Simulation summary

NaYAsBr (P4/mmm, No. 123) (-1% biaxial strain in the (001) plane) was studied in CHGNet 0.3.0 (machine-learned potential), where its strain-induced change in total energy equals 1.808 meV per atom and its direction-averaged in-plane stress σ_ip (positive for tension) equals -1.188 GPa.
TaNbO₅ (Pmm2, No. 25) (+1% uniaxial strain along [001]) was studied in SevenNet-0+D3(BJ) (machine-learned potential) (remark: doubtful), where its strain-induced change in total energy equals 1.109 meV per atom and its stress along the uniaxial loading direction (positive for tension) equals 2.812 GPa.
SiGe (P6₃/mmc, No. 194) (+2.4% uniaxial strain along [11-20]) was studied in LDA, where its strain-induced change in total energy equals 5.397 meV per atom and its stress along the uniaxial loading direction (positive for tension) equals 3.398 GPa.
Within LDA, Ge5SiN8 (R-3m) (-2.4% uniaxial strain along [1-100]) is found to have a strain-induced change in total energy of 8.508 meV per atom and a stress along the uniaxial loading direction (positive for tension) of -12.24 GPa.
Within CHGNet 0.3.0+D3(BJ) (machine-learned potential), WMoSe4 (C2/m) (-4.5% uniaxial strain along [010]) is found to have a strain-induced change in total energy of 14.07 meV per atom and a stress along the uniaxial loading direction (positive for tension) of -4.359 GPa.
Within PBEsol, InGa₆As₇ (R3m, No. 160) (-1.6% biaxial strain in the (11-20) plane) is found to have a strain-induced change in total energy of 5.633 meV per atom and a direction-averaged in-plane stress σ_ip (positive for tension) of -2.352 GPa.
Within PET-OMAD-S (machine-learned potential), Cd₈S₇Se (P3m1, No. 156) (+3% uniaxial strain along [1-100]) is found to have a strain-induced change in total energy of 3.403 meV per atom and a stress along the uniaxial loading direction (positive for tension) of 1.498 GPa.
Within PBEsol, GaAlP2 (Cm) (+1.6% biaxial strain in the (001) plane, other dimensions held) is found to have a strain-induced change in total energy of 6.135 meV per atom and a direction-averaged in-plane stress σ_ip (positive for tension) of 3.042 GPa.
Within rigid-ion Morse (force field), Zr₃TiO₈ (I-42m, No. 121) (-1% biaxial strain in the (110) plane) is found to have a strain-induced change in total energy of 2.413 meV per atom and a direction-averaged in-plane stress σ_ip (positive for tension) of -3.537 GPa.
Within PBE, Mg₁₀GeBi (C2, No. 5) (+0.8% biaxial strain in the (001) plane) (remark: doubtful) is found to have a strain-induced change in total energy of 0.492 meV per atom.
Pb₂SeTe (P4mm, No. 99) (+0.5% uniaxial strain along [001]) was studied in r2SCAN, where its strain-induced change in total energy equals 0.131 meV per atom and its stress along the uniaxial loading direction (positive for tension) equals 0.318 GPa.
Within MEAM (force field), FeCoMnNi (Pmmm, No. 47) (-1% uniaxial strain along [100]) is found to have a strain-induced change in total energy of 0.442 meV per atom and a stress along the uniaxial loading direction (positive for tension) of -1.216 GPa.
Within PBEsol, tetragonal LiInO₂ (+2.4% biaxial strain in the (001) plane) is found to have a strain-induced change in total energy of 7.875 meV per atom and a direction-averaged in-plane stress σ_ip (positive for tension) of 4.819 GPa.
WMo2 (P-3m1) (-1.5% uniaxial strain along [0001]) was studied in EAM (force field), where its strain-induced change in total energy equals 3.909 meV per atom and its stress along the uniaxial loading direction (positive for tension) equals -5.386 GPa.
Within optB86b-vdW, a sheet of InGaSe2 (+1.5% biaxial strain in its plane) is found to have a strain-induced change in total energy of 3.295 meV per atom and an average in-plane stress (tensile positive) of 1.074 N/m.
Within PBE, α-NaOH (Cmcm, No. 63) (-0.5% uniaxial strain along [100]) is found to have a strain-induced change in total energy of 0.061 meV per atom and a stress along the uniaxial loading direction (positive for tension) of -0.368 GPa.
Within PBE+D3, PbSn₂C₃ (P3m1, No. 156) (-3% uniaxial strain along [0001], other dimensions held) is found to have a strain-induced change in total energy of 12.71 meV per atom and a stress along the uniaxial loading direction (positive for tension) of -8.128 GPa.
Within PET-OMat-S (machine-learned potential), In₄GaP₂Sb₃ (R3m, No. 160) (+2.4% uniaxial strain along [0001]) is found to have a strain-induced change in total energy of 4.049 meV per atom and a stress along the uniaxial loading direction (positive for tension) of 1.763 GPa.
NiFe (R-3m, No. 166) (+0.5% biaxial strain in the (0001) plane) was studied in PBEsol (remark: doubtful), where its strain-induced change in total energy equals 0.563 meV per atom.
BiTe (R-3m, No. 166) (+0.75% biaxial strain in the (0001) plane) was studied in PBEsol (remark: doubtful), where its strain-induced change in total energy equals 0.794 meV per atom.
FeNiB (Amm2, No. 38) (+1.5% uniaxial strain along [001], other dimensions held) was studied in MACE-MPA-0 (machine-learned potential), where its strain-induced change in total energy equals 2.596 meV per atom and its stress along the uniaxial loading direction (positive for tension) equals 6.021 GPa.
IrCoAl4 (Cmmm) (-0.75% uniaxial strain along [100]) was studied in MACE-MPA-0 (machine-learned potential), where its strain-induced change in total energy equals 0.893 meV per atom and its stress along the uniaxial loading direction (positive for tension) equals -2.375 GPa.
Within PBEsol, AuPb₄ (Ccce, No. 68) (+3% shear strain between [100] and [001]) (remark: doubtful) is found to have a strain-induced change in total energy of 0.959 meV per atom.
Within PET-MAD-S 1.6+D3(BJ) (machine-learned potential), wurtzite HgTe (+1.5% biaxial strain in the (11-20) plane) is found to have a strain-induced change in total energy of 3.131 meV per atom and a direction-averaged in-plane stress σ_ip (positive for tension) of 0.897 GPa.